| Compound | Space group | Functional | Remark | Average electron effective mass [m_e] |
|---|---|---|---|---|
| Sr₃Bi₂Se₄Te₂ | No. 166 | HSE06+D3(BJ) | - | 0.19 |
| ScGe₂SbTe₅ | No. 8 | PBEsol | doubtful: the gap is so narrow that the bands may be inverted | 0.11 |
| HgBeS₂ | No. 8 | r2SCAN | - | 0.22 |
| Ga₃BP₄ | No. 115 | r2SCAN | - | 0.35 |
| Ag₂ZnCl₄ | No. 82 | PBEsol | - | 0.35 |
| NaCd₂InSeS₃ | No. 8 | r2SCAN | - | 0.20 |
| Y₃Lu₃WO₁₂ | No. 146 | BLYP | doubtful | 4.86 |
| RbKNa₂MgZn₃P₄ | No. 8 | r2SCAN | - | 0.17 |
| AgCuZnSiTe4 | I-4 | LDA | doubtful | 0.23 |
| Sr₅CaGa₄As₈ | No. 5 | PBEsol | - | 0.30 |
| YScGe2O7 | C2 | r2SCAN+D3(BJ)-ATM | - | 0.48 |
| Sr₂AuP | No. 160 | r2SCAN | - | 0.40 |